{"compound": "clean 2×1 reconstruction of Si(001), using a four-dimer slab cell", "system": "reaction Si2H6(g) → SiH3* + SiH3* (dissociative adsorption; the two halves go to facing atoms of two dimer rows) at whichever two nearby dimer atoms give the lowest path (bare Si and bare Si), surface cell area 1.18 nm²", "method": "HSE06-D3(BJ)//r2SCAN+rVV10", "remark": "r2SCAN+rVV10 missed its lab check on barriers; a spin crossing wasn't calculated; a state with two lone dangling bonds may have a lower, spin-polarized form; its electronic state is in doubt", "activation energy of the reverse reaction [eV]": 1.98}
{"compound": "three-Ga-backed N dangling-bond trap near the Al2O3-on-GaN(0001) interface", "system": "1.0 Å into the GaN from interface 2, the N face, (000-1), of GaN against Al2O3, total charge 0, reaction: N• + H2 → N-H + H", "method": "DFT (r2SCAN)", "remark": "one path at one site in one model; not checked against measurements", "reverse reaction barrier [eV]": 0.48}
{"compound": "a C dangling bond (backed by three C, a C on a Si site of the top layer) near the interface of SiO2 on the polar faces of 4H-SiC (model 4)", "system": "0.9 Å into the 4H-SiC from interface 1, the Si face, (0001), of 4H-SiC against SiO2, total charge 0, reaction: C-H → bare C + H in a nearby bond", "method": "RPBE", "remark": "one path at one site in one model; the products have a lower arrangement; the same calculation in HSE06 missed its lab check", "reverse reaction barrier [eV]": 1.00, "ΔE_rxn [eV]": 3.37}
{"compound": "β-Si3N4(0001) terminated with 6.0 NH2 and 6.0 NH groups per nm²", "system": "reaction N-H* + N-SiH2Cl* → (N)2SiH2* + HCl (later ligand exchange; following N-H* + SiH2Cl2 → N-SiH2Cl* + HCl; the grafted Si is bonded to one NH of the surface), surface cell area 1.50 nm²", "method": "RPBE//r2SCAN+rVV10", "remark": "r2SCAN+rVV10 missed its lab check on barriers; may be largely strain; other bonds change too", "energy barrier of the reverse surface reaction, from adsorbed products [eV]": 0.50, "overall energy barrier including desorption (largest rise from any state to a later one) [eV]": 1.60}
{"compound": "regular Al-O bond near the interface of amorphous Al2O3 on β-Ga2O3(-201)", "system": "1.7 Å into the amorphous Al2O3 from interface 1, total charge 0, reaction: among the atoms of Al-O + H2, a step that breaks Al-O and forms Al-H", "method": "r2SCAN+rVV10", "remark": "one path at one site in one model; a more direct path may be much lower; an end point may not be fully relaxed; not checked against measurements", "reverse reaction barrier [eV]": 0.38}
{"compound": "V_O near the a-HfO2/1L-WSe2 interface", "system": "2.0 Å into the amorphous HfO2 from interface 1, total charge +2, reaction: H in the O vacancy + H on a nearby anion → the vacancy + H2", "method": "r2SCAN+rVV10", "remark": "one path at one site in one model; not checked against measurements", "reverse reaction barrier [eV]": 0.24}
{"compound": "SiO2(101) surface in the α-cristobalite phase with a silanol number of 4.9 OH/nm² (single silanols)", "system": "etch step (*O)3Si(CF3) + HF(g) + H2O(g) → (*O)2SiF(CF3) + *OH + H2O(g) (HF breaking the Si-O back bond, with H2O as the proton's relay), 1.63 nm² supercell", "method": "HSE06-D3(BJ)//r2SCAN+rVV10 with a ωB97M-V cluster correction", "remark": "r2SCAN+rVV10 missed its lab check on barriers; a lower path may exist; the product is barely a minimum; the saddle may be that of another motion", "backward activation energy Ea,b (adsorbed products as reference) [eV]": 0.01}
{"compound": "a Si dangling bond (backed by two Ge and one O) near the interface of HfO2/SiO2 on Si0.75Ge0.25(001) strained to Si", "system": "0.4 Å into the Si0.75Ge0.25 from interface 4, the lower (001) face of Si0.75Ge0.25 against SiO2, total charge 0, reaction: Si• + NH3 → Si-NH2 + H", "method": "HISS", "remark": "one path at one site in one model; the bonds that change differ from those named; the end was held apart, and is no minimum; the released atom ends up bonded, not free; a doubtful saddle; no saddle lies above both ends; not checked against measurements", "reverse reaction barrier [eV]": 0.00}
{"compound": "hydroxylated (111) surface of bixbyite-type In2O3, bearing 3.4 bridging OH groups per square nanometre", "system": "reaction O-H* + HfCl4 → O-HfCl3* + HCl (first ligand exchange), surface cell area 1.78 nm²", "method": "RPBE//r2SCAN+rVV10", "remark": "r2SCAN+rVV10 missed its lab check on barriers; other bonds change too; the saddle may be that of another motion", "energy barrier of the reverse surface reaction, from adsorbed products [eV]": 0.07, "overall energy barrier including desorption (largest rise from any state to a later one) [eV]": 1.14}
{"compound": "ScF3(100) at its fivefold site", "system": "ligand transfer F* + BCl3 → Cl* + BFCl2, which hands Cl to a top Sc atom (originally bonded to 5 F), 1.62 nm² cell", "method": "RPBE//r2SCAN+rVV10", "remark": "r2SCAN+rVV10 missed its lab check on barriers; a higher saddle may lie on the way; a lower path may exist; the saddle covers only part of the step", "transition-state energy relative to the adsorbed products [eV]": 0.69}
{"compound": "otherwise H-passivated Si(001)-2×1 surface with rebonded SB steps", "system": "reaction Ge2H6(g) → GeH3* + GeH3* (dissociative adsorption; GeH3 goes to the Ge atom and GeH3 to the Si atom) at two neighbouring rebonded atoms at a step's foot (bare Si and bare Ge), surface cell area 4.73 nm²", "method": "r2SCAN+rVV10", "remark": "this method missed its lab check on barriers; other bonds change too; the product isn't quite the equation's", "activation energy of the reverse reaction [eV]": 1.12}
{"compound": "O-vacancy defect near the interface of an amorphous Al2O3 film on amorphous In3GaZn2O8", "system": "2.2 Å into the amorphous Al2O3 from interface 1, total charge +1, reaction: H in the O vacancy → the vacancy + H on a nearby anion", "method": "DFT (r2SCAN)", "remark": "one path at one site in one model; an end point may not be fully relaxed; more than one step, with one saddle converged; the products have a lower arrangement; not checked against measurements", "reverse reaction barrier [eV]": 2.22}
{"compound": "bare p(2×2) reconstruction of Ge(100), dimers buckled", "system": "reaction HfCl3* → HfCl2* + Cl* (further dissociation; following HfCl4 → HfCl3* + Cl*; the grafted Hf is bonded to two Ge of the surface), surface cell area 1.28 nm²", "method": "HSE06-D3(BJ)//r2SCAN+rVV10", "remark": "not checked against measurements; other bonds change too", "activation energy of the reverse reaction [eV]": 1.42}
{"compound": "an O vacancy near the interface of amorphous Al2O3 on amorphous InGaZn4O7", "system": "0.7 Å into the amorphous Al2O3 from interface 1, total charge +1, reaction: H in the O vacancy → the vacancy + H on a nearby anion", "method": "DFT (r2SCAN)", "remark": "one path at one site in one model; the products have a lower arrangement; not checked against measurements", "reverse reaction barrier [eV]": 0.79, "ΔE_rxn [eV]": 0.96}
{"compound": "hydroxylated β-Ga2O3(010) with 5.8 terminal and 5.8 bridging OH/nm²", "system": "reaction O-H* + InMe2(dmp) → O-InMe(dmp)* + CH4 (first ligand exchange; dmp = 3-dimethylaminopropyl), surface cell area 1.37 nm²", "method": "rev-vdW-DF2//r2SCAN+rVV10", "remark": "r2SCAN+rVV10 missed its lab check on barriers; a higher saddle may lie on the way; a lower path may exist; other bonds change too", "energy barrier of the reverse surface reaction, from adsorbed products [eV]": 1.66}
{"compound": "O vacancy near the interface of HfO2/SiO2 on the Si(001) substrate", "system": "0.3 Å into the Si from interface 1, the upper (001) face of Si against SiO2, total charge 0, reaction: among the atoms of Si-Si + HCl, a step that breaks Si-Si, Hf-Cl and O-H and forms Si-H, Si-Cl and Si-H", "method": "r2SCAN+rVV10", "remark": "one path at one site in one model; a more direct path may be much lower; an end point may not be fully relaxed; more than one step, with one saddle converged; the path dips below its end; not checked against measurements", "reverse reaction barrier [eV]": 0.76}
{"compound": "an N dangling bond (backed by two Si) near the interface of Si2N2O on Si(001)", "system": "0.9 Å into the amorphous Si2N2O from interface 1, total charge +1, reaction: N-H + H in a bond of the channel → bare N + H2", "method": "hybrid DFT (HSE06)", "remark": "one path at one site in one model; the atom ends bonded to another, not bare; a route with other bond changes is lower; an end point may not be fully relaxed; more than one step, with one saddle converged; not checked against measurements", "reverse reaction barrier [eV]": 1.11}
{"compound": "O-vacancy defect near the interface of an amorphous SiO2 film on amorphous InGaZnO4", "system": "1.6 Å into the amorphous SiO2 from interface 1, total charge +2, reaction: H in the O vacancy + H on a nearby anion → the vacancy + H2", "method": "HISS", "remark": "one path at one site in one model; an end point may not be fully relaxed; may include a change elsewhere in the stack; more than one step, with one saddle converged; not checked against measurements", "reverse reaction barrier [eV]": 0.29}
{"compound": "SiO2 on strained Si0.75Ge0.25(001), lattice-matched in-plane to Si", "system": "Si dangling bond (backed by two Si and one Ge, a model of the Pb1 centre) near the interface, 1.0 Å into the Si0.75Ge0.25 from interface 1, total charge 0, reaction: Si-H + HF → Si-F + H2", "method": "RPBE", "remark": "one path at one site in one model; the products have a lower arrangement; not checked against measurements", "reverse reaction barrier [eV]": 1.22}
{"compound": "O-vacancy defect near the interface of an amorphous HfO2 film on amorphous InGaZn4O7", "system": "2.7 Å into the amorphous InGaZn4O7 from interface 1, total charge 0, reaction: the O vacancy + H2 → 2 H on its cations", "method": "RPBE", "remark": "one path at one site in one model; may include a change elsewhere in the stack; not checked against measurements", "reverse reaction barrier [eV]": 0.83}
{"compound": "O-vacancy defect near the interface of an amorphous ZrO2 film on amorphous Al2O3", "system": "0.1 Å into the amorphous Al2O3 from interface 1, total charge +1, reaction: H in the O vacancy → the vacancy + H on a nearby anion", "method": "HISS", "remark": "one path at one site in one model; an end point may not be fully relaxed; not checked against measurements", "reverse reaction barrier [eV]": 0.78}
{"compound": "regular network O atom close to the interface of amorphous HfO2 on amorphous InGaZnO4", "system": "4.0 Å into the amorphous InGaZnO4 from interface 1, total charge +1, reaction: O-H → H on another O, sought towards the channel's middle", "method": "hybrid DFT (HSE06)", "remark": "one path at one site in one model; an end point may not be fully relaxed; may include a change elsewhere in the stack; not checked against measurements", "reverse reaction barrier [eV]": 0.42}
{"compound": "clean GaAs(001)-c(4×4)β", "system": "reaction Si2H6(g) → SiH3* + SiH3* (dissociative adsorption) at the two atoms of one dimer (bare As and bare As), the dimer is the middle one of its block, 1.28 nm² cell", "method": "r2SCAN+rVV10", "remark": "this method missed its lab check on barriers; other bonds change too", "activation energy of the reverse reaction [eV]": 0.93}
{"compound": "dangling bond on an N atom bonded to two Si, near the Si3N4–Si(001) interface", "system": "4.3 Å into the amorphous Si3N4 from interface 2, total charge 0, reaction: N• + H2 → N-H + H", "method": "DFT (r2SCAN)", "remark": "one path at one site in one model; not checked against measurements", "reverse reaction barrier [eV]": 0.51}
{"compound": "O-vacancy defect near the interface of an amorphous HfO2 film on amorphous SiO2", "system": "5.5 Å into the amorphous HfO2 from interface 1, total charge +2, reaction: H in the O vacancy + H on a nearby anion → the vacancy + H2", "method": "DFT (r2SCAN)", "remark": "one path at one site in one model; the products have a lower arrangement; not checked against measurements", "reverse reaction barrier [eV]": 0.30, "ΔE_rxn [eV]": 0.64}
{"compound": "N dangling bond (backed by two Ga and one Al) near the interface of Si3N4 on the polar faces of Al0.25Ga0.75N", "system": "0.9 Å into the Al0.25Ga0.75N from interface 2, the N face, (000-1), of Al0.25Ga0.75N against Si3N4, total charge 0, reaction: N• + H2 → N-H + H", "method": "HISS", "remark": "one path at one site in one model; the released atom ends up bonded, not free; an end point may not be fully relaxed; more than one step, with one saddle converged; the path dips below its end; not checked against measurements", "reverse reaction barrier [eV]": 0.91}
{"compound": "vacant O site near the boundary between Al2O3 and Al0.25Ga0.75N(0001)", "system": "0.8 Å into the amorphous Al2O3 from interface 1, the Ga face, (0001), of Al0.25Ga0.75N against Al2O3, total charge 0, reaction: the O vacancy + H2 → 2 H on its cations", "method": "RPBE", "remark": "one path at one site in one model; an end point may not be fully relaxed; more than one step, with one saddle converged; the path dips below its end; the products have a lower arrangement; not checked against measurements", "reverse reaction barrier [eV]": 0.75}
{"compound": "an O vacancy near the interface of amorphous HfO2 on amorphous In2O3", "system": "1.3 Å into the amorphous In2O3 from interface 1, total charge +2, reaction: H in the O vacancy + H on a nearby anion → the vacancy + H2", "method": "HISS", "remark": "one path at one site in one model; not checked against measurements", "reverse reaction barrier [eV]": 0.34}
{"compound": "regular Zn-O bond near the a-HfO2/a-InGa3Zn2O8 interface", "system": "0.3 Å into the amorphous HfO2 from interface 1, total charge 0, reaction: Zn-O + H2O → Zn-OH + H-O", "method": "hybrid DFT (HSE06)", "remark": "one path at one site in one model; an end point may not be fully relaxed; the path dips below its end; not checked against measurements", "reverse reaction barrier [eV]": 0.67, "ΔE_rxn [eV]": 0.46}
{"compound": "bare InP(110)", "system": "etch step *InF + F2(g) → *InF-F + F (on 1 P) (F2 splitting its F-F bond; once the site has reacted with 1 F2), 1.47 nm² cell", "method": "r2SCAN+rVV10", "remark": "not checked against measurements; a barrierless path may exist; a higher saddle may lie on the way; a lower path may exist; the saddle covers only a later part of the step; the saddle covers only part of the step", "activation energy of the reverse reaction [eV]": 0.11}
{"compound": "adsorbate-free Mo(110)", "system": "reaction MoCl4* → MoCl3* + Cl* (further dissociation; following MoCl5 → MoCl4* + Cl*; the grafted Mo is bonded to four Mo of the surface), surface cell area 1.12 nm²", "method": "RPBE//r2SCAN+rVV10", "remark": "not checked against measurements; other bonds change too", "activation energy of the reverse reaction [eV]": 0.66}
{"compound": "bare monoclinic HfO2(-111)", "system": "etch step PF3(g) → F (on 1 Hf) + PF2 (on 2 Hf and 1 O) (PF3 breaking its P-F bond), 1.31 nm² cell", "method": "ωB97M-V//r2SCAN+rVV10", "remark": "not checked against measurements; the path starts from an adduct; the saddle covers only a later part of the step; the saddle covers only part of the step", "activation energy of the reverse reaction [eV]": 0.07}